A sheet of Pd5AlI2 (-0.75% uniaxial strain in its plane, at right angles to a shortest lattice vector) was studied in PBEsol, where its mean nearest-neighbor separation equals 2.672 Å, its thickness t measured between outermost atomic centres equals 7.185 Å, its shortest bond length from Pd to its first coordination sphere equals 2.659 Å, its largest Pd–ligand distance in the first coordination shell equals 2.834 Å and its resulting in-plane strain in the transverse direction equals 0.190 %. Within PBE, cubic Laves phase LaNi2 (+1% biaxial strain in the (110) plane, other dimensions held) is found to have a mean nearest-neighbor separation of 2.766 Å, a shortest bond length from La to its first coordination sphere of 3.064 Å and a largest La–ligand distance in the first coordination shell of 3.217 Å. Within PBEsol, the scandium indium aluminum nitride Sc3InAl3N7 in I4mm, #107 (+6.75% shear strain between [110] and [001]) is found to have a mean nearest-neighbor separation of 2.044 Å, a shortest bond length from In to its first coordination sphere of 2.188 Å and a largest In–ligand distance in the first coordination shell of 2.410 Å. the barium strontium hafnium oxide BaSrHf2O6 in Pmm2, #25 (+1% biaxial strain in the (100) plane) was studied in PBE (remark: doubtful), where its mean nearest-neighbor separation equals 2.260 Å, its shortest bond length from Sr to its first coordination sphere equals 2.897 Å and its largest Sr–ligand distance in the first coordination shell equals 3.023 Å.